[r²SCAN] Sr₄Pt₂Ag [Cm]: states at the Fermi level per eV per atom of its element (Sr 4d) = 0.35, states at the Fermi level per eV per atom of its element (Pt 5d) = 0.072, states at the Fermi level per eV per atom of its element (Ag 4d) = 0.014